Computed values

| Compound | Case | Method | Remark | ⟨Z*⟩ of Sn [e] | ⟨Z*⟩ of Hf [e] | ⟨Z*⟩ of Zr [e] | ⟨Z*⟩ of O [e] |
|---|---|---|---|---|---|---|---|
| monoclinic (P21/c) Hf0.5Zr0.5O2 with Sn on 6.25% of the cation sites | clamped to the polar phase's (111) plane at 0% biaxial strain, in its own lowest orientation, one quasi-random Hf15Zr15Sn2O64 cell | r2SCAN+rVV10 | the monoclinic phase is strongly distorted | 4.44 | 5.23 | 5.30 | -2.61 |